Calculated properties

With r²SCAN-D4/SMD//B3LYP-D4 with no outer waters, we obtain for the aqueous conversion of [Zr(C4H3O6)(OH)(H2O)3] (pentagonal bipyramidal, singlet, ligand bound by 1 alcohol O and 2 carboxyl O, protonated at alcohol O) to [Zr(C4H4O6)(OH)2(H2O)2] (octahedral, singlet, ligand bound by 2 carboxyl O, protonated at alcohol O ×2) (balanced by liquid water; ligand, in any protonation state: L-tartrate) (remark: not checked against measurements) a standard-state Gibbs free energy change (25 °C) of 6.5 kJ mol⁻¹.
Calculations on the aqueous conversion of [Mn(CH2N5)(H2O)5]⁺ (octahedral, sextet, ligand bound by 1 ring N) to [Mn(CH2N5)(H2O)4]⁺ (trigonal bipyramidal, sextet, ligand bound by 1 ring N) (balanced by liquid water; ligand, in any protonation state: 5-aminotetrazolate) with LC-ωPBE-D3(BJ)/SMD//B3LYP-D4 with no outer waters (remark: not checked against measurements) yield a standard-state Gibbs free energy change (25 °C) of 10.7 kJ mol⁻¹.
Calculations on the aqueous conversion of [Cu(C2H8N2)2(H2O)2]²⁺ (octahedral, doublet, ligand bound by 4 amine N) to [Cu(C2H8N2)2(H2O)]²⁺ (square pyramidal, doublet, ligand bound by 4 amine N) (balanced by liquid water; ligand, in any protonation state: ethylenediamine) with ωB97M-V/SMD//B3LYP-D4 with no outer waters (remark: not checked against measurements) yield a standard-state Gibbs free energy change (25 °C) of -3.2 kJ mol⁻¹.
Calculations on the aqueous conversion of [ZrCl(OH)2(H2O)3]⁺ (octahedral, singlet) to [ZrCl(OH)2(H2O)5]⁺ (dodecahedral, singlet) (reaction balanced with liquid water) with ωB97M-V/SMD//B3LYP-D4 with 12 explicit outer waters and a learned potential's vibrations (remark: not checked against measurements; unsure by about 10 kJ/mol) yield a standard-state Gibbs free energy change (25 °C) of 12.0 kJ mol⁻¹.
With r²SCAN-D4/SMD//B3LYP-D4 with no outer waters, we obtain for the aqueous conversion of [Sb(NO3)(OH)2(H2O)2] (distorted square pyramidal, singlet, ligand bound by 1 O) to [Sb(NO3)(OH)2(H2O)] (seesaw, singlet, ligand bound by 1 O) (balanced by liquid water; ligand, in any protonation state: nitrate) (remark: not checked against measurements) a standard-state Gibbs free energy change (25 °C) of -21.0 kJ mol⁻¹.
With r²SCAN-D4/SMD//B3LYP-D4 with no outer waters, we obtain for the aqueous conversion of [Mn(HO2)(H2O)5]⁺ (octahedral, sextet, ligand bound by 1 O, protonated at O) to [Mn(HO2)(H2O)4]⁺ (trigonal bipyramidal, sextet, ligand bound by 1 O, protonated at O) (balanced by liquid water; ligand, in any protonation state: peroxide) (remark: not checked against measurements) a standard-state Gibbs free energy change (25 °C) of 7.8 kJ mol⁻¹.
With r²SCAN-D4/SMD//B3LYP-D4 with no outer waters, we obtain for the aqueous conversion of [Bi(C2H8N2)(H2O)5]³⁺ (distorted pentagonal bipyramidal, singlet, ligand bound by 2 amine N) to [Bi(C2H9N2)(OH)(H2O)4]³⁺ (pentagonal pyramidal, singlet, ligand bound by 1 amine N, protonated at amine N) (balanced by liquid water; ligand, in any protonation state: ethylenediamine) (remark: not checked against measurements) a standard-state Gibbs free energy change (25 °C) of 2.5 kJ mol⁻¹.
Calculations on the aqueous conversion of [Sr(C2O4)(H2O)6] (square antiprismatic, singlet, ligand bound by 2 carboxyl O) to [Sr(C2O4)(H2O)7] (square antiprismatic, singlet, ligand bound by 1 carboxyl O) (balanced by liquid water; ligand, in any protonation state: oxalate) with LC-ωPBE-D3(BJ)/SMD//B3LYP-D4 with no outer waters (remark: not checked against measurements) yield a standard-state Gibbs free energy change (25 °C) of 19.3 kJ mol⁻¹.